DFT results

r2SCAN+rVV10 gives the reaction Si-O + HF → Si-F + H-O of one molecule with one Si-O bond in amorphous-phase Zn$_{2}$SiO$_{4}$ (single site chosen for a low-energy product: bond length 1.65 Å, Si under attack bound to 4 O, departing O bound to 1 Si and 2 Zn with angles of 119° and 123° to that bond) (remark: a learned potential made the glass; other bonds change too; the molecule splits at another bond first) a ZPE correction to the reaction energy (from the gas-phase molecule and pristine glass) of 0.10 eV.

r2SCAN+rVV10 predicts that the reaction Si-C + HBr → Si-Br + H-C of one molecule with one Si-C bond in non-crystalline SiBCN with 8 atom % H (represented by Si$_{28}$B$_{24}$N$_{54}$C$_{8}$H$_{10}$) (at one 1.77 Å bond picked for a low product, with the attacked Si bonded to 2 N and 1 C, and the leaving C to 1 B and 2 Si at angles of 110° and 117° to the bond) (remark: the glass is a bond-switching model; other bonds change too; this glass's gap and easiest reactions may be those of defects; the molecule splits at another bond first; the attacked bond doesn't fully break) has a ZPE correction to the reaction energy (from the gas-phase molecule and pristine glass) of 0.16 eV.